Calculated properties

When Li₂KSb [Fm-3m, #225] is calculated with HSE12, the V/N is 23.1 Å³/atom.
When CaB2ZrO6 [R-3c] is calculated with r2SCAN meta-GGA, the formation energy is -3.16 eV/atom.
We ran DFT (PBEsol) on Pb₂SrBaO₆ [Imm2, #44] and found that its V/N is 15.2 Å³/atom.
We ran HSE06 hybrid DFT on BaSnF6 [R-3m] (+2% uniaxial strain along [11-20], other dimensions held) and found that its computed direct band gap is 7.579 eV, its energy relative to the unstrained structure is 1.370 meV atom⁻¹ and its tension-positive uniaxial stress is 1.328 GPa.